Calculated properties

Within GGA-PBEsol, the NaHClBr(0 1 0) surface [Cm] (6.6 Å film) is found to have a computed band gap of 4.57 eV.
the Tl2PtCl5Br(1 0 0) surface [I4mm] (6.9 Å film) was studied in DFT-LDA, where its computed band gap equals 1.67 eV.
Within TM, TaSnS2Se2 [P-1] is found to have a computed band gap of 0.00 eV.
Zr5Ru4Ni [P4/mmm] was studied in GGA-PBEsol, where its computed band gap equals 0.00 eV.